First-principles data

bare ruthenium(0001), reaction HfCp(NMe2)3 → Hf(C5H5)(NMe2)2* + NMe2* (HfCp(NMe2)3 = (cyclopentadienyl)tris(dimethylamido)hafnium) at a full inhibitor layer of butyltrihydroxysilane (bound by Si(nBu)(OH)3 → SiC4H11O3* + ½ H2; 5.1 per nm²), less one molecule per cell,, cell footprint 1.57 nm² | rev-vdW-DF2//r2SCAN+rVV10 (remark: not checked against measurements; from a constrained structure, not a true saddle; the reference layer relaxed to a lower form) | transition-state energy referenced to the reactants at infinite separation 4.83 eV | E_a from the adsorbed state 5.44 eV | shift of the transition-state energy by the inhibitor, inhibited less uninhibited surface, each at its best site 6.61 eV
m-HfO2(-111) with surface hydroxyls present as bridging OH (2.3 nm⁻²) and terminal OH (2.3 nm⁻²), reaction [C6H6N]* + HfCl4 → Cl* + [C6H6N]HfCl3 at a full inhibitor layer of aniline (bound by aniline + OH* → C6H6N* + H2O; 4.6 per nm²), cell footprint 1.31 nm² | r2SCAN+rVV10 (remark: not checked against measurements; a higher saddle may lie on the way; an unconfirmed saddle) | transition-state energy referenced to the reactants at infinite separation 2.33 eV | E_a from the adsorbed state 2.70 eV
bare Cu(111), reaction [C4H9S]* + Ru(EtCp)(NC4H4) → EtCp* + [C4H9S]Ru(NC4H4) (Ru(EtCp)(NC4H4) = (ethylcyclopentadienyl)(pyrrolyl)ruthenium) at a full inhibitor layer of butanethiol (bound by BuSH → C4H9S* + ½ H2; 6.1 per nm²), 1.48 nm² cell | rev-vdW-DF2//r2SCAN+rVV10 (remark: not checked against measurements; a structure isn't fully relaxed; a surface atom is drawn up, over an unknown barrier; an inhibitor lifts off the surface, over an unknown barrier; from a constrained structure, not a true saddle) | transition-state energy referenced to the reactants at infinite separation 4.23 eV | E_a from the adsorbed state 4.60 eV
bare W(110), reaction MoO2(acac)2 → MoO(acac)2* + O* (MoO2(acac)2 = bis(acetylacetonato)dioxomolybdenum) at a full inhibitor layer of acetylacetone (enol) (bound by Hacac → C5H7O2* + ½ H2; 2.7 per nm²), 1.48 nm² cell | optB88-vdW//r2SCAN+rVV10 (remark: not checked against measurements; from a constrained structure, not a true saddle; other bonds change too; the inhibitors move aside, over an unknown barrier; the top may be a constrained point on the way into the layer) | transition-state energy referenced to the reactants at infinite separation -0.10 eV | shift of the transition-state energy by the inhibitor, inhibited less uninhibited surface, each at its best site 5.35 eV
clean TiN(100), reaction Mo(CO)6 → Mo(CO)5* + CO* at a full inhibitor layer of 1,2,4-triazole (bound by triazole → C2H2N3* + ½ H2; 5.6 per nm²), less one molecule per cell,, cell footprint 1.78 nm² | r2SCAN+rVV10 (remark: not checked against measurements; from a constrained structure, not a true saddle; its electronic state is in doubt) | transition-state energy referenced to the reactants at infinite separation 3.34 eV | E_a from the adsorbed state 4.29 eV | shift of the transition-state energy by the inhibitor, inhibited less uninhibited surface, each at its best site 4.43 eV